When the band of the O-H stretch of hydrogen-bonded OH bonded to Hf and Si (one mode per cell) at the reacting site after the step O-SiMe3* + HfCl4 → O-HfCl3* + SiMe3Cl (earlier: SiMe3(NMe2) binds at O-H and loses NMe2 as HNMe2) on (101)-oriented alpha-cristobalite SiO2 with 4.9 Q3 Si-OH surface sites per nm² (cell area 1.6 nm²) is calculated with PBEsol (remark: such values missed their lab check in r2SCAN+rVV10; the product may have lower forms), the harmonic frequency is 3275 cm⁻¹.
We ran transition-state theory with Eckart tunneling on PBE0-D3(BJ)//ωB97X-D3(BJ) on the gas-phase reaction Hf(CH3O)(MeCp)2(CH3) + cyclo[NHSiH2NHSiH2] → Hf(NHSiH2NHSiH2(cyclo[C(CH3)CHCHCHCH]))(CH3O)(MeCp)(CH3) (second reactant: a molecular model of a silazane ring of two Si; surface modeled: silicon nitride) (remark: not checked against measurements; another of the model's groups binds in the highest saddle, which may lie too low; a structure keeps a stray imaginary mode; part of the path wasn't followed, so the barrier may be higher) and found that its log10 rate constant (cm3 molecule-1 s-1, 100 °C, high-P limit) is -26.9, its log10 rate constant (cm3 molecule-1 s-1, 200 °C, high-P limit) is -24.7, its log10 rate constant (cm3 molecule-1 s-1, 300 °C, high-P limit) is -23.2 and its log10 rate constant (cm3 molecule-1 s-1, 400 °C, high-P limit) is -22.2.
We ran r²SCAN+rVV10 on a bilayer of H-MoSeTe (Se-Mo-Te from the bottom) with its upper layer shifted 5/12 of the cell's long diagonal from AbA AcA stacking (sites lettered from the bottom, anions in capitals, AbA BaB is at 1/3) (remark: not checked against measurements) and found that its relative energy with respect to AbA BaB stacking is 12.30 meV per unit cell, its d_int (distance between the layers' facing atomic planes) is 3.454 Å and its dipole potential step (upper vacuum relative to lower vacuum) is 1437.8 mV.
We ran r²SCAN on HSE06 geometries on a pair made of silicon at the boron position and a boron vacancy in cubic BN (charge 0, spin 1, about Cs symmetry, nucleus: Si with 4 N at 1.62 to 1.72 Å, part of the defect, 4.0 Å from the atom with the most spin) and found that its Voronoi spin population of the atom is 0.004 electrons.
We ran HSE06 on a pair made of lithium at the gallium position and sulfur at the oxygen position in beta-Ga2O3 (C2/m) (charge +1, spin 1/2, on the Ga site with 4 O at a mean 1.84 Å and the O site with 3 Ga at a mean 1.91 Å, about C1 symmetry, nucleus: O with 3 Ga at 1.84 to 1.97 Å, 2.78 Å from the atom with the most spin) (remark: this charge is never the stable one) and found that its ¹⁷O HFC principal value A_ii (lowest in magnitude) is -21.3 MHz, its ¹⁷O principal hyperfine coupling constant (middle by magnitude) is -21.7 MHz, its ¹⁷O A-tensor eigenvalue of largest magnitude is -59.1 MHz and its A_iso^core(¹⁷O) is 10.2 MHz.
We ran r²SCAN with semicore states on a Ga atom (bonded to 4 O at 1.83 to 1.90 Å) in amorphous In-Ga-Zn oxide (In:Ga:Zn = 3:2:1) (defect-free, quenched sample 6) (remark: such values missed their lab check; a learned potential made the glass) and found that its nuclear quadrupole coupling constant C_Q of ⁷¹Ga is 17.4 MHz.
When an O atom (bonded to 1 In and 2 Zn; 2.82 Å from the defect) at interstitial H (charge -1; as H on metal; nearest metals Zn at 1.7 Å, Zn at 1.7 Å, Zn at 2.1 Å, Zn at 2.6 Å and In at 3.1 Å) in amorphous In-Zn-O with In:Zn = 1:5 is calculated with r²SCAN (remark: not checked against measurements; a learned potential made the glass; usually not the lowest form at this charge; without the cell's charged background, about 0.2 eV higher per unit of positive charge; with the core hole its sign may differ), the initial-state oxygen 1s core-electron binding energy minus its mean value in the film without defects is -0.39 eV and the initial-state contribution to the O 1s binding energy shift, referenced to the same atom with no defect present is -0.14 eV.
When layered hexagonal (held flat) GaN with In on 8.33% of the cation sites (clamped to the wurtzite phase's (0001) plane at -2% biaxial strain, one quasi-random Ga44In4N48 cell) is calculated with HSE06 on r²SCAN+rVV10 geometries (remark: not checked against measurements), the total energy relative to the wurtzite-structure film is 652.2 meV per formula unit.
We ran PBE0-D3(BJ)/SMD//B3LYP-D4 on the aqueous cleavage of the Si-O bond of Si(CH2CH2CF3)(OH)2-OSiH3 (a cluster model of a low-k film or a silane's monolayer) by HF2⁻ (3 further explicit waters, etchant at 1 mol/L, associative path) (remark: this method missed its lab check; the change with temperature is unreliable) and found that its log10 of the reaction rate per bond in 1/s from the Eyring equation at 80 °C with 1 M etchant is 2.0.
We ran r²SCAN on r²SCAN+rVV10 geometries on an isolated slab with 2 metal-atom layers built from bulk P42/nmc HfO2 in the (001) orientation (indexed in a 3.6 × 3.6 × 5.2 Å basis, double-sided H2O adsorption, 2 per side per 25 Å² cell) (remark: the same calculation in r2SCAN+rVV10 missed its lab check; it may have no barrier to the lower form; only metastable) and found that its E_surf (mean of both faces, relative to the crystal and free H2O at 0 K) is -0.01 J/m^2.
We ran r²SCAN+rVV10 on the etch step (*N)2(*NH)Si(NH2) + HF(g) + H2O(g) → (*N)2(*NH)SiF + H2O(g) + NH3(g) (HF replacing NH2, with H2O as the proton's relay) on NH2/NH-terminated a-Si3N4 (4.3 NH2 nm⁻², 4.3 NH nm⁻²) (Si site with initial Si-N bond lengths of 1.71, 1.71, 1.81 and 1.85 Å, cleavage of the 1.71 Å bond, 1.16 nm² surface cell) (remark: one patch of a glass that a learned potential made; one site of one small amorphous model; the surface is metastable, as it has a lower form) and found that its calculated electronic band gap of the thin slab prior to the step, with surface states included is 3.74 eV.
We ran r²SCAN+rVV10 on silicon at the sulfur position in ordered GeSe0.75S0.25 (P-1) (alloy with an ordered atomic arrangement) and found that its net atomic charge of Si from Bader analysis, defect charge state +2 is 0.65 e, its net atomic charge of Si from Bader analysis, defect charge state 0 is 0.20 e and its net atomic charge of Si from Bader analysis, defect charge state -2 is -0.12 e.